Compound & System & Method & Remark & Thermodynamic charge-state transition energy (+4/+3) measured from the valence band top of amorphous InGaZnO$_{4}$ [eV] \\
\hline
O vacancy–NH complex near the amorphous SiO$_{2}$/amorphous InGaZnO$_{4}$ interface (model 2) & z = 1.3 Å into amorphous InGaZnO$_{4}$, with z = 0 at interface 2 & TASK & one site in one model; a metastable level in HSE06; the glass itself may hold the carrier; the passivant doesn't stay bonded at the defect; the defect moves or rebonds away from this site; a nearby site is lower; a lower state of another sort isn't counted; includes a wider rearrangement of the stack; an unsure charge correction; the same calculation in HSE06 missed its lab check & 2.01 \\